Simulation summary

| compound | space group | case | functional | remark | a_iso(⁹¹Zr) [MHz] |
|---|---|---|---|---|---|
| monoclinic ZrO2 | P21/c | Pd on Zr's site, charge -3, spin 1/2, about C1 symmetry, nucleus: Zr with 7 O at 1.96 to 2.31 Å, 3.69 Å from the atom with the most spin | HSE06 | hardly checked against measurements for such a metal; the isotropic part is numerically unsure by about 3 MHz; the isotropic part lacks core polarization | -2.32 |
| ordered Hf0.5Zr0.5O2 | Pc | substitutional Al impurity at the Hf site adjacent to a substitutional Al impurity at the Hf site, polar orthorhombic phase, Hf and Zr in alternate (001) planes, charge -1, spin 1/2, about C1 symmetry, nucleus: Zr with 7 O at 2.05 to 2.35 Å, 3.52 Å from the atom with the most spin | PBEsol on HSE06 geometries | this charge is never the stable one; the isotropic part is numerically unsure by about 3 MHz; the isotropic part lacks core polarization | 3.17 |